[r²SCAN] KBe2(BO3)F2 [R-3c]: 11 component of the elastic stiffness tensor in Voigt notation = 240 GPa, 12 component of the elastic stiffness tensor in Voigt notation = 65.5 GPa, 13 component of the elastic stiffness tensor in Voigt notation = 19.3 GPa, 33 component of the elastic stiffness tensor in Voigt notation = 28.5 GPa, 44 component of the elastic stiffness tensor in Voigt notation = 21.9 GPa, 14 component of the elastic stiffness tensor in Voigt notation = -6.6 GPa
[r²SCAN] Pd₂AgB [R3̄m, #166]: 11 component of the elastic stiffness tensor in Voigt notation = 177 GPa, 12 component of the elastic stiffness tensor in Voigt notation = 80.8 GPa, 13 component of the elastic stiffness tensor in Voigt notation = 127 GPa, 33 component of the elastic stiffness tensor in Voigt notation = 190 GPa, 44 component of the elastic stiffness tensor in Voigt notation = 50.1 GPa, 14 component of the elastic stiffness tensor in Voigt notation = 24.3 GPa
[r²SCAN] Sr3Ag2Fe2O5Se2 [I4/mmm]: 11 component of the elastic stiffness tensor in Voigt notation = 156 GPa, 12 component of the elastic stiffness tensor in Voigt notation = 103 GPa, 13 component of the elastic stiffness tensor in Voigt notation = 58.7 GPa, 33 component of the elastic stiffness tensor in Voigt notation = 111 GPa, 44 component of the elastic stiffness tensor in Voigt notation = 47.4 GPa, 66 component of the elastic stiffness tensor in Voigt notation = 79.7 GPa
[r2SCAN+rVV10] LaY₂Se₃ [P3̄m1, #164]: 11 component of the elastic stiffness tensor in Voigt notation = 129 GPa, 12 component of the elastic stiffness tensor in Voigt notation = 45.4 GPa, 13 component of the elastic stiffness tensor in Voigt notation = 72.7 GPa, 33 component of the elastic stiffness tensor in Voigt notation = 105 GPa, 44 component of the elastic stiffness tensor in Voigt notation = 68.2 GPa, 14 component of the elastic stiffness tensor in Voigt notation = 34.0 GPa
[r²SCAN] Zr₂CuSi₄ [Cmcm, #63]: 44 component of the elastic stiffness tensor in Voigt notation = 117 GPa, 55 component of the elastic stiffness tensor in Voigt notation = 123 GPa, 66 component of the elastic stiffness tensor in Voigt notation = 117 GPa
[r²SCAN] ZnGa₈Al₂ [C2/m, #12]: 44 component of the elastic stiffness tensor in Voigt notation = 10.5 GPa, 55 component of the elastic stiffness tensor in Voigt notation = 5.4 GPa, 66 component of the elastic stiffness tensor in Voigt notation = 8.5 GPa, 15 component of the elastic stiffness tensor in Voigt notation = -5.2 GPa, 25 component of the elastic stiffness tensor in Voigt notation = 0.2 GPa, 35 component of the elastic stiffness tensor in Voigt notation = -4.4 GPa
[r2SCAN+rVV10] Hg₂TeBr₃ [P2₁/c, #14]: 46 component of the elastic stiffness tensor in Voigt notation = 1.4 GPa
[r²SCAN] ZrTiGe2Sb2 [P4mm]: 11 component of the elastic stiffness tensor in Voigt notation = 196 GPa, 12 component of the elastic stiffness tensor in Voigt notation = 64.5 GPa, 13 component of the elastic stiffness tensor in Voigt notation = 53.7 GPa, 33 component of the elastic stiffness tensor in Voigt notation = 217 GPa, 44 component of the elastic stiffness tensor in Voigt notation = 81.7 GPa, 66 component of the elastic stiffness tensor in Voigt notation = 106 GPa
[r2SCAN+rVV10] Ba2GeTe5 [Cm]: 46 component of the elastic stiffness tensor in Voigt notation = -0.3 GPa
[r²SCAN] LaNi₅B₂ [Immm, #71]: 44 component of the elastic stiffness tensor in Voigt notation = 52.4 GPa, 55 component of the elastic stiffness tensor in Voigt notation = 121 GPa, 66 component of the elastic stiffness tensor in Voigt notation = 87.1 GPa
[r²SCAN] AuInZrS₃ [Cmcm, #63]: 44 component of the elastic stiffness tensor in Voigt notation = 23.1 GPa, 55 component of the elastic stiffness tensor in Voigt notation = 25.7 GPa, 66 component of the elastic stiffness tensor in Voigt notation = 30.6 GPa
[r²SCAN] MoRh2Pt [Ama2]: 11 component of the elastic stiffness tensor in Voigt notation = 485 GPa, 12 component of the elastic stiffness tensor in Voigt notation = 208 GPa, 13 component of the elastic stiffness tensor in Voigt notation = 213 GPa, 22 component of the elastic stiffness tensor in Voigt notation = 465 GPa, 23 component of the elastic stiffness tensor in Voigt notation = 193 GPa, 33 component of the elastic stiffness tensor in Voigt notation = 460 GPa